{"compound": "MnFe3B4", "space_group": "#25", "method": "PBEsol+DMFT", "largest screened d-shell local moment in the paramagnetic phase [Bohr magnetons]": 1.358, "largest instantaneous d-electron local moment [Bohr magnetons]": 2.285}
{"compound": "Ca2Ag5Zn2", "space_group": "#123", "method": "N12", "average DOS within approximately ±0.4 eV of the Fermi level [states/eV per atom]": 0.395}
{"compound": "BaInAgSSe2", "space_group": "#63", "method": "r²SCAN", "conduction-band effective mass [m_0]": 0.14}
{"compound": "HgZn3S3Se", "space_group": "#160", "system": "neutral V_{Se} defect (next to 4 Zn), 48-atom supercell, referenced to the pure elements", "method": "mBEEF", "remark": "doubtful: it includes the strain energy of another functional's geometry", "ΔEf [eV]": 3.85}
{"compound": "LaYP2", "space_group": "#166", "method": "r²SCAN", "cell volume per atom [Å3/atom]": 25.4}
{"compound": "Zr6BiSb2O6", "space_group": "#69", "method": "MACE-MPA-0 (machine-learned potential)", "polycrystalline transverse sound velocity [km s⁻¹]": 2.543, "Debye temperature derived from elastic moduli [K]": 335.5}
{"compound": "Cs4CdZnPb2", "space_group": "C2/m", "system": "neutral Zn vacancy, 32-atom cell, from the pure elements", "method": "r²SCAN", "ΔEf [eV]": 0.83}
{"compound": "Ag3Cu2", "space_group": "#139", "method": "GGA-PBEsol", "formation energy from the elements [eV per atom]": 0.05}
{"compound": "RbScTe2", "space_group": "#194", "method": "MACE-MPA-0+D3(BJ) (machine-learned potential)", "B0 [GPa]": 33}
{"compound": "ScCu2InO4", "space_group": "#166", "system": "neutral Cu_{Sc} defect, 32-site supercell", "method": "LAK", "remark": "doubtful", "total spin magnetic moment of the cell [Bohr magnetons]": 2}
{"compound": "Sr2CoO2Br2", "space_group": "#139", "system": "P_{O} defect, site fraction 1/10", "method": "r²SCAN+D3(BJ)", "unit-cell parameter a [Å]": 4.117, "unit-cell parameter c [Å]": 16.35, "average distance from the impurity site to the 2 nearest atoms [Å]": 2.112, "volume change per atom [%]": 2.523}
{"compound": "TiRu3Al2 (010) surface", "space_group": "#65", "system": "12.7 Å slab", "method": "r²SCAN+rVV10", "average DOS within approximately ±0.2 eV of the Fermi level [states/eV per atom]": 0.750}
{"compound": "ScNbSi (001) surface", "space_group": "#129", "system": "14.6 Å slab", "method": "r²SCAN", "surface energy per unit area [J m-2]": 1.14}
{"compound": "MoGa3", "space_group": "#136", "system": "neutral H_{i} defect, 32-site supercell", "method": "r²SCAN", "greatest distance moved by any host atom [Å]": 0.316}
{"compound": "Pt2Ni2Cu2Al9", "space_group": "P-3m1", "system": "Zn substituting for Al (next to 6 Ni), 1 in 27", "method": "SevenNet-0 (machine-learned potential)", "energy of substitution [eV]": 0.76}
{"compound": "ErMn2Ge2", "space_group": "I4/mmm", "system": "(100) surface, 3.9 Å film", "method": "GGA-PBEsol", "work function [eV]": 4.17}